rev-vdW-DF2 gives Mo(CH3NCH2) adsorbed on Mo(321) a nearest-neighbour distance from adsorbate Mo to surface Mo of 2.46 Å, a shortest C–Mo bond length between adsorbate and surface of 2.32 Å, a shortest N–Mo bond length between adsorbate and surface of 2.12 Å, a d_max(C-H) within the adsorbate of 1.12 Å, an intramolecular Mo–N bond length of the adsorbed species of 2.19 Å and a d_max(C-N) within the adsorbate of 1.47 Å.